Computed values

With r²SCAN+rVV10, we obtain for the SMoSe/SeMoS bilayer of Janus MoSSe in the AbA BcB configuration (under a vertical pressure of 2 GPa, sites lettered from the bottom, anions in capitals) (remark: not checked against measurements) an electron transfer between the layers (positive when the upper layer gains electrons) of 1.86 ×10¹² cm⁻².